DFT results

When Y3Rh2Si3 (Cmcm) (r2SCAN structure, axes a < b < c) is calculated with PBEsol + Boltzmann transport with a constant relaxation time (remark: the same calculation in r2SCAN missed its lab check on Hall coefficients for a constant mean free path; the mean Hall coefficient's sign depends on the scattering that is assumed), the weak-field ordinary Hall coefficient at 295 K with the magnetic field along the a axis is 2.58 ×10⁻¹⁰ m³/C, the normal Hall coefficient at 295 K (low field along b, negative for n-type conduction) is 1.45 ×10⁻¹⁰ m³/C, the initial slope dρ_H/dB of the ordinary Hall resistivity at 295 K for B ∥ c (negative if electron-like) is 4.70 ×10⁻¹⁰ m³/C and the ordinary Hall effect (OHE) coefficient averaged over orientations at 295 K (weak field, negative for electrons) is 2.91 ×10⁻¹⁰ m³/C. When a Ge dopant on a Si site in cubic CoSi (cobalt monosilicide) (P213) is calculated with DFT-r2SCAN, the relaxation volume V_rel calculated with a supercell of 216 lattice sites is 2.9 Å³, the shortest defect–Co distance is 2.33 Å and the Bader charge of the Ge defect atom is 0.18 e. We ran LC-ωPBE-D3(BJ)/SMD//B3LYP-D4 with no outer waters on the aqueous equilibrium [Hf(OH)6]²⁻ + C2H2O4 ⇌ [Hf(C2O4)(OH)4]²⁻ + 2 H2O (ligand, in any protonation state: oxalate) (remark: not checked against measurements, and ωB97M-V/SMD's mean absolute error on binding constants is 8.1 log units) and found that its log_10 K (25 °C) is 27.4. When the gas-phase dissociation Zn(OH)(dmap)⁺ (rearranged) → Zn(OH)⁺ + dmap (dmap: 1-dimethylamino-2-propoxo) is calculated with ωB97M-V//ωB97X-D3(BJ) (remark: not checked against measurements), the energy of dissociation at 0 K is 4.91 eV. We ran r2SCAN on r2SCAN+rVV10 geometries on a C atom (in C2H6ClSi; bonded to 3 H and Si; one of 2 alike) of the adsorbed product of the step O-H* + SiMe3Cl → O-SiMe2Cl* + CH4 on α-cristobalite SiO2 (101) with silanol number αOH = 4.9 nm⁻² (single silanols) (coverage 0.61 per nm²) (remark: the product may have lower forms) and found that its Bader atomic charge q(C) in the electronic ground state is -0.81 e, its final-state partial charge on C from Bader analysis, including the charge of the core hole is -1.45 e, its core-hole-induced increase in the adsorbate's Bader electron count (overestimates CT) is 0.08 and its range (max − min) of C 1s shifts over like atoms in the initial-state approximation is 0.15 eV. When a Ga atom (bonded to 3 C, and to 3 Ru of the surface) of intact adsorbed GaMe3 on pristine Ru(0001) (coverage 0.99 per nm²) is calculated with r2SCAN ΔSCF on r2SCAN+rVV10 geometries (remark: not checked against measurements; at best metastable, as a reacted form is lower), the core-level Ga 2p3/2 binding-energy shift (relative to Ga bonded to 3 C in gaseous GaMe3, after adding the adsorbate-free surface's work function) is -1.91 eV, the initial-state part of the Ga 2p3/2 shift (relative to Ga bonded to 3 C in gaseous GaMe3, after adding the adsorbate-free surface's work function) is 1.13 eV and the final-state (screening) part of the Ga 2p3/2 shift (relative to Ga bonded to 3 C in gaseous GaMe3, after adding the adsorbate-free surface's work function) is -3.04 eV. We ran HSE06 (partly with r2SCAN force constants) + T-matrix and Boltzmann transport on an O dopant on a N site in beta-silicon nitride (2c (on the threefold axis) N site, charge +1, no free-carrier scattering, 1e20 defects/cm³, averaged over directions) (remark: the same calculation in r2SCAN missed its lab check on dopants that give free carriers; the defect's scattering is probably a little low; this method makes the pure crystal's conductivity far too high) and found that its excess thermal resistivity at 300 K is 0.47 m K/kW. We ran transition-state theory on r2SCAN+rVV10 on the reaction Ru(tmm)(CO)3 → Ru(tmm)(CO)2* + CO* (Ru(tmm)(CO)3 = tricarbonyl(trimethylenemethane)ruthenium) at a full inhibitor layer of N,N-dimethylaniline (bound by PhNMe2 → C8H10N* + ½ H2; 2.2 per nm²), less one molecule per cell, on clean TiN(100) surface (1.78 nm² cell, gas at 10 Pa) (remark: not checked against measurements; its electronic state is in doubt; the product can fall back, so it assumes a further step that takes 1 s; with estimated vibrations) and found that its log10 of the net turnover frequency in s⁻¹ at 150 °C, neglecting competing reactions is -1.0, its log10 of the net turnover frequency in s⁻¹ at 250 °C, neglecting competing reactions is -3.4 and its log10 of the net turnover frequency in s⁻¹ at 350 °C, neglecting competing reactions is -5.0. When tetragonal (P42/nmc) Hf0.5Zr0.5O2 with Ti on 6.25% of the cation sites (clamped to the polar phase's (111) plane at +2% biaxial strain, in its own lowest orientation, one quasi-random Hf15Zr15Ti2O64 cell) is calculated with r2SCAN+rVV10 (remark: this method missed its lab check; the tetragonal cell is distorted, and is tetragonal only on average), the ΔE relative to the polar Pca2_1 film is 17.9 meV per formula unit. When AlF adsorbed on the Al/Co termination of CoAl(110) is calculated with rev-vdW-DF2, the shortest Al-Co distance (adsorbate Al, surface Co) is 2.35 Å, the nearest-neighbour distance from adsorbate Al to surface Al is 2.76 Å and the Al–F bond distance in the adsorbate is 1.66 Å. When the reaction O-H* + Ru(acac)2(CO)2 → O-Ru(acac)(CO)2* + Hacac (Ru(acac)2(CO)2 = bis(acetylacetonato)dicarbonylruthenium) on amorphous WO3 with 4.1 OH per nm² (a model of tungsten's native oxide) (1.46 nm² cell, gas at 10 Pa) is calculated with transition-state theory on r2SCAN+rVV10 (remark: this method missed its lab check on sticking probabilities; a higher saddle may lie on the way; one patch of a glass that a learned potential made; the saddle covers only part of the step), the kB T² d ln k/dT for the reaction from the adsorbed state at 250 °C is 0.92 eV, the log10 A (s⁻¹), reaction from the adsorbed state, 250 °C is 13.4, the lg(k/s⁻¹) for the reaction starting from the adsorbed state, 250 °C is 4.6, the log10(k_rev/s⁻¹) at 250 °C is 7.5 and the decadic logarithm of the reaction probability per incident molecule at 250 °C is -4.5. We ran r2SCAN ΔSCF on r2SCAN+rVV10 geometries on a C atom (in C2H3O2; bonded to 2 O and C) of reacted acetic acid (split into C2H3O2 (on Zr) and H (on O)) on bare monoclinic ZrO2(-111) (coverage 0.75 per nm²) (remark: not checked against measurements; other products may be lower; less sure, as electrons probably drifted into a level that the hole pulls down) and found that its C 1s XPS chemical shift referenced to the C atom bonded to C and 2 O in the free AcOH molecule is -1.35 eV and its C 1s final-state shift vs. C with 2 O and one C as nearest neighbors in AcOH vapor is -2.01 eV. We ran HSE06 on r2SCAN geometries on an In atom (bonded to 5 O at 2.02 to 2.26 Å) in a-InGaZnO (In:Ga:Zn = 10:1:1) (defect-free, quenched sample 4) (remark: such values missed their lab check, which had only other elements; a learned potential made the glass) and found that its ¹¹⁵In C_Q is -390 MHz. When the gas-phase dissociative electron attachment e⁻ + HfCp2Br2 → HfCp2Br⁻ + Br is calculated with ωB97M-V//ωB97X-D3(BJ) (remark: not checked against measurements), the thermochemical onset at 0 K is 3.45 eV. When the gas-phase dissociative ionization e⁻ + BMe2(NSi2H6) → BMe2 + NSi2H6⁺ (rearranged) + 2 e⁻ is calculated with B2GP-PLYP-D3(BJ)//ωB97X-D3(BJ) (remark: not checked against measurements), the thermochemical onset at 0 K is 11.46 eV. We ran PBE0-D3(BJ) on the gas-phase reaction SnMe(NMe2)3 + NH3 → Sn(NH2)(NMe2)3 + CH4 and found that its absolute wavenumber of the transition state's imaginary normal mode is 1470 cm^-1, its interatomic distance between nitrogen and hydrogen in the transition state, for the bond that breaks is 1.243 Å, its interatomic distance between tin and carbon in the transition state, for the bond that breaks is 2.618 Å, its C···H separation in the TS structure for the nascent bond is 1.470 Å and its Sn···N separation in the TS structure for the nascent bond is 2.178 Å. We ran PBEsol + Boltzmann transport with a constant mean free path on tetragonal AgRbF3 (I4/mcm) (r2SCAN structure) (remark: not checked against measurements) and found that its orbital MR (B ⊥ I, Bλ = 100 T nm, three-axis average) is 1.3 %, its orbital MR (B ⊥ I, Bλ = 1000 T nm, three-axis average) is 39 %, its orbital Δρ/ρ (B ∥ I, three-axis average, Bℓ = 100 T nm) is 0.68 % and its orbital Δρ/ρ (B ∥ I, three-axis average, Bℓ = 1000 T nm) is 14 %. We ran DFT-HSE06 on a Mg dopant on a Sn site in rutile tin dioxide (P42/mnm) (charge 0, spin 1, about C2v symmetry, nucleus: Sn with 6 O at 2.05 to 2.08 Å, 4.82 Å from the atom with the most spin, mean of 4 alike) (remark: the isotropic part lacks core polarization) and found that its isotropic ¹¹⁹Sn hyperfine coupling constant A_iso is 6.73 MHz and its ¹¹⁹Sn dipolar hyperfine coupling T (A∥ = a_iso + 2T) is -0.38 MHz. When the etch step CH3Cl(g) → CH3 (on 1 O) + Cl (on 1 Ti) (CH3Cl breaking its C-Cl bond) on clean TiO2(110) (rutile) (1.15 nm² cell) is calculated with r2SCAN+rVV10 (remark: not checked against measurements; sensitive to the slab's thickness), the Ea from the adsorbed state is 1.70 eV, the relative energy of the transition state, with the separated reactants as zero is 0.99 eV, the backward reaction barrier is 2.36 eV and the maximum energy climb along the reaction path, from any state to a later one is 1.70 eV. We ran r2SCAN+rVV10 on the band of the symmetric N-C stretch of CH3 bonded to N (mixed with the rock of CH3 bonded to N; one mode per cell) at the reacting site after the step SiMe3(NMe2) → SiMe3* + NMe2* on bare AlN(10-10) (0.9 nm² cell) (remark: the product may have lower forms) and found that its average bond length for the stretching mode is 1.446 Å, its Cartesian IFC between the bonded atoms in the bond direction is 20.6 eV/Å² and its relative weight of the specified vibration in the band is 48 %. We ran r2SCAN+rVV10 on the etch step (*Ge)SiCl3 + Cl(g) → *Ge• + SiCl4(g) (Cl• breaking the last Si-Ge back bond, from the Si side; once the site has reacted with 2 Cl2; Ge in place of two of the site's Si neighbours) on Si(100)(2×1)-Cl, one Cl atop each dimer atom (1.18 nm² cell) (remark: not checked against measurements; includes the strain of a crowded layer) and found that its product desorption energy is 0.33 eV. We ran r2SCAN+rVV10 on the removal of one surface atom as AlH3(g) on bare NiAl(110) following hydrogen adsorption, 4.3 × 10¹⁴ cm⁻² H added (0.92 nm² cell) (remark: not checked against measurements; an upper bound) and found that its E_rem, lowest value among the sites found, any ligands sourced from the surface is 5.55 eV. When V_O near the SiO2/Si(111) interface (1.0 Å into the amorphous SiO2 from interface 2, at a site bonded to 2 Si) is calculated with TASK (remark: one site in one model; shallow levels aren't counted), the defect charge stable across the Si bandgap is 0.00 e. When an unsupported 3-cation-layer (111) slab cleaved from ferroelectric o-Hf0.5Zr0.5O2 (Pca21) (polar axis c, Hf and Zr in alternate planes, with 4 H2O taken up on each face per 45 Å² cell) is calculated with r2SCAN on r2SCAN+rVV10 geometries (remark: not checked against measurements; includes the effect of the field from its faces' net charge), the surface excess energy per unit area relative to the parent crystal and gaseous H2O at 0 K, averaged over both sides is -0.277 J/m² and the relative energy (references: bulk monoclinic P21/c and free H2O, 0 K) is -76.1 meV per cation. We ran CCSD(T) with measured sublimation enthalpies on the reaction 2 MoOCl4(g) + 3/2 Si2H6(g) → Mo(s) + MoO2Cl2(g) + 3 SiCl2(g) + 9/2 H2(g) and found that its ΔHr at 298 K is -1.40 eV. We ran ωB97X-D3(BJ) on gaseous BeCl (name: beryllium monochloride) and found that its Hirshfeld charge on Be is 0.21 e, its Hirshfeld charge on Cl is -0.21 e, its spin population (Hirshfeld) of the beryllium atom is 0.95 and its spin population (Hirshfeld) of the chlorine atom is 0.05. We ran ωB97M(2)//PBE0-D3(BJ) on the gas-phase reaction AlMe2(NCO) → AlMe2 + NCO (remark: not checked against measurements) and found that its DH_298 (bond dissociation enthalpy) is 534.5 kJ mol⁻¹. We ran r2SCAN+rVV10 on initially clean amorphous HfO2 with 5.0 O atoms per nm² each replaced by 2 Cl (1.20 nm² cell) (remark: a rebuilt layer, which a real surface needn't reach; one patch of a glass that a learned potential made) and found that its ΔE_vac vs. the unmodified surface (referenced to the potential deep in the slab) is 1.47 eV. We ran r2SCAN+rVV10 on the reaction HfCpCl3 → HfCl3* + C5H5* (HfCpCl3 = trichloro(cyclopentadienyl)hafnium) at a full inhibitor layer of acetylacetone (enol) (bound by Hacac → C5H7O2* + ½ H2; 2.7 per nm²) on bare Cu(111) surface (1.48 nm² cell) (remark: not checked against measurements; from a constrained structure, not a true saddle; the inhibitors move aside, over an unknown barrier) and found that its transition-state level, with the zero of energy at the separated reactants is -0.08 eV, its activation barrier relative to the adsorbed state is 0.85 eV and its shift of the transition-state energy by the inhibitor, inhibited less uninhibited surface, each at its best site is 0.07 eV. We ran binary-encounter-Bethe (BEB) theory on Hartree-Fock orbitals with an ωB97M-V threshold on gaseous ICl3 (name: iodine trichloride) (remark: not checked against measurements) and found that its electron collisional ionisation rate coefficient in a Maxwellian plasma with kT_e = 2 eV is 2.7e-16 m³/s, its electron collisional ionisation rate coefficient in a Maxwellian plasma with kT_e = 3 eV is 2.5e-15 m³/s, its electron collisional ionisation rate coefficient in a Maxwellian plasma with kT_e = 5 eV is 1.8e-14 m³/s and its electron collisional ionisation rate coefficient in a Maxwellian plasma with kT_e = 10 eV is 9.7e-14 m³/s. When the gas-phase reaction cyclo[C(CH3)(SiI3)CHCHCHCH] → MeCp + SiI3 is calculated with r2SCAN+rVV10//PBE0-D3(BJ) (remark: not checked against measurements), the enthalpy of reaction at 298 K is 229.9 kJ mol⁻¹. We ran HSE06 (partly with r2SCAN force constants) + T-matrix and Boltzmann transport on a Zn interstitial in zincblende boron arsenide (charge +2, no free-carrier scattering, 1e20 defects/cm³) (remark: the same calculation in r2SCAN missed its lab check on dopants that give free carriers) and found that its mean defect scattering rate of 1.5 THz phonons is 0.34 ns⁻¹, its mean defect scattering rate of 2 THz phonons is 1.4 ns⁻¹, its mean defect scattering rate of 3 THz phonons is 20 ns⁻¹, its mean defect scattering rate of 4 THz phonons is 130 ns⁻¹, its mean defect scattering rate of 6 THz phonons is 90 ns⁻¹ and its mean defect scattering rate of 8 THz phonons is 64 ns⁻¹.